DFT results

monoclinic silicon arsenide by r2SCAN+rVV10 and r2SCAN -> strongest IR peak position 370 cm-1, I<sub>IR</sub> of the strongest band 80.8 km/mol, total IR intensity 196 km/mol, highest infrared-active longitudinal optical mode frequency 509 cm-1
Cs2MoO2S2 in P21/c by r2SCAN+rVV10 and r2SCAN -> strongest IR peak position 863 cm-1, I<sub>IR</sub> of the strongest band 578 km/mol, total IR intensity 2003 km/mol, highest infrared-active longitudinal optical mode frequency 909 cm-1
C<sub>5</sub>H<sub>4</sub>MgN<sub>2</sub>O<sub>5</sub> in P2<sub>1</sub>, monoclinic by r2SCAN+rVV10 and r2SCAN -> strongest IR peak position 3283 cm-1, I<sub>IR</sub> of the strongest band 1655 km/mol, total IR intensity 11299 km/mol, highest infrared-active longitudinal optical mode frequency 3543 cm-1
InGeSe<sub>3</sub> in P-31m, trigonal by r2SCAN+rVV10 and r2SCAN -> strongest IR peak position 283 cm-1, I<sub>IR</sub> of the strongest band 315 km/mol, total IR intensity 929 km/mol, highest infrared-active longitudinal optical mode frequency 297 cm-1
Cs<sub>4</sub>Bi<sub>2</sub>MnCl<sub>12</sub> in R-3m, rhombohedral by r2SCAN+U+rVV10 and HSE06 -> strongest IR peak position 218 cm-1, I<sub>IR</sub> of the strongest band 1623 km/mol, total IR intensity 3455 km/mol, highest infrared-active longitudinal optical mode frequency 295 cm-1
Ga<sub>3</sub>AsTe<sub>2</sub>Se in Cm, monoclinic by r2SCAN+rVV10 and r2SCAN -> strongest IR peak position 272 cm-1, I<sub>IR</sub> of the strongest band 268 km/mol, total IR intensity 1246 km/mol, highest infrared-active longitudinal optical mode frequency 290 cm-1
CsAuSe in Cmcm by r2SCAN+rVV10 and r2SCAN -> strongest IR peak position 225 cm-1, I<sub>IR</sub> of the strongest band 49.6 km/mol, total IR intensity 139 km/mol, highest infrared-active longitudinal optical mode frequency 240 cm-1
Na<sub>2</sub>CS<sub>3</sub> (sodium trithiocarbonate) in C2/c, monoclinic by r2SCAN -> strongest IR peak position 897 cm-1, I<sub>IR</sub> of the strongest band 730 km/mol, total IR intensity 1864 km/mol, highest infrared-active longitudinal optical mode frequency 936 cm-1
YI<sub>3</sub> (yttrium iodide) in R-3, rhombohedral by r2SCAN+rVV10 and r2SCAN -> strongest IR peak position 148 cm-1, I<sub>IR</sub> of the strongest band 381 km/mol, total IR intensity 505 km/mol, highest infrared-active longitudinal optical mode frequency 209 cm-1
Sr3P4 in Fdd2 by r2SCAN+rVV10 and r2SCAN -> strongest IR peak position 188 cm-1, I<sub>IR</sub> of the strongest band 286 km/mol, total IR intensity 2215 km/mol, highest infrared-active longitudinal optical mode frequency 412 cm-1
perovskite strontium hafnium sulfide by r2SCAN -> strongest IR peak position 159 cm-1, I<sub>IR</sub> of the strongest band 1033 km/mol, total IR intensity 2599 km/mol, highest infrared-active longitudinal optical mode frequency 366 cm-1
rhombohedral aluminum carbide by r2SCAN -> strongest IR peak position 428 cm-1, I<sub>IR</sub> of the strongest band 3364 km/mol, total IR intensity 10795 km/mol, highest infrared-active longitudinal optical mode frequency 874 cm-1
beta-lithium sodium sulfate by r2SCAN -> strongest IR peak position 1113 cm-1, I<sub>IR</sub> of the strongest band 982 km/mol, total IR intensity 3261 km/mol, highest infrared-active longitudinal optical mode frequency 1217 cm-1
Ga<sub>4</sub>SnO<sub>7</sub> in Pmn2<sub>1</sub>, orthorhombic by r2SCAN -> strongest IR peak position 522 cm-1, I<sub>IR</sub> of the strongest band 879 km/mol, total IR intensity 7071 km/mol, highest infrared-active longitudinal optical mode frequency 839 cm-1
double perovskite Sr<sub>2</sub>CoTeO<sub>6</sub> by r2SCAN+U and HSE06 -> strongest IR peak position 636 cm-1, I<sub>IR</sub> of the strongest band 873 km/mol, total IR intensity 6572 km/mol, highest infrared-active longitudinal optical mode frequency 740 cm-1
CaSc<sub>2</sub>ZrO<sub>6</sub> in R3, rhombohedral by r2SCAN -> strongest IR peak position 307 cm-1, I<sub>IR</sub> of the strongest band 2191 km/mol, total IR intensity 10946 km/mol, highest infrared-active longitudinal optical mode frequency 711 cm-1
Rb<sub>2</sub>C<sub>6</sub>O<sub>4</sub>Br<sub>2</sub>·2H<sub>2</sub>O in P2<sub>1</sub>/c, monoclinic by r2SCAN+rVV10 and r2SCAN -> strongest IR peak position 1548 cm-1, I<sub>IR</sub> of the strongest band 4424 km/mol, total IR intensity 13452 km/mol, highest infrared-active longitudinal optical mode frequency 3645 cm-1
Tl<sub>2</sub>Sn<sub>2</sub>S<sub>5</sub> in C2/c, monoclinic by r2SCAN+rVV10 and r2SCAN -> strongest IR peak position 219 cm-1, I<sub>IR</sub> of the strongest band 615 km/mol, total IR intensity 3602 km/mol, highest infrared-active longitudinal optical mode frequency 350 cm-1
BaCaPtO3 in C2/m by r2SCAN -> strongest IR peak position 473 cm-1, I<sub>IR</sub> of the strongest band 1387 km/mol, total IR intensity 4235 km/mol, highest infrared-active longitudinal optical mode frequency 730 cm-1
MgCdTe<sub>2</sub> in P3m1, trigonal by r2SCAN+rVV10 and r2SCAN -> strongest IR peak position 243 cm-1, I<sub>IR</sub> of the strongest band 334 km/mol, total IR intensity 763 km/mol, highest infrared-active longitudinal optical mode frequency 277 cm-1
LaAgTiO4 in P4/nmm by r2SCAN -> strongest IR peak position 305 cm-1, I<sub>IR</sub> of the strongest band 3027 km/mol, total IR intensity 8326 km/mol, highest infrared-active longitudinal optical mode frequency 845 cm-1
RbBeF<sub>3</sub> in P2<sub>1</sub>2<sub>1</sub>2<sub>1</sub>, orthorhombic by r2SCAN -> strongest IR peak position 801 cm-1, I<sub>IR</sub> of the strongest band 386 km/mol, total IR intensity 1525 km/mol, highest infrared-active longitudinal optical mode frequency 1016 cm-1
Sr2GeP2 in P21/c by r2SCAN+rVV10 and r2SCAN -> strongest IR peak position 381 cm-1, I<sub>IR</sub> of the strongest band 463 km/mol, total IR intensity 2044 km/mol, highest infrared-active longitudinal optical mode frequency 407 cm-1
P2O5 in Fdd2 by r2SCAN -> strongest IR peak position 904 cm-1, I<sub>IR</sub> of the strongest band 1279 km/mol, total IR intensity 5316 km/mol, highest infrared-active longitudinal optical mode frequency 1410 cm-1